Simulation summary

PBEsol run on HfAu3 [Pmmn, No. 59], axes labelled so that a is shorter than b (remark: not checked against measurements) finished: ballistic conductance per unit area across the (111) plane = 0.507 ×10¹⁵ S/m², direction-averaged specific Sharvin conductance = 0.527 ×10¹⁵ S/m²